We ran r2SCAN+rVV10 on PbS (Pm-3m) and found that its enthalpy of formation is -0.43 eV atom⁻¹. Measurements on PbS (Fm-3m) find a formation enthalpy of -100.4 kJ/mol (298 K).
We ran r2SCAN+rVV10 on (H3O)KBeF4 (P3, No. 143) and found that its enthalpy of formation is -2.35 eV atom⁻¹.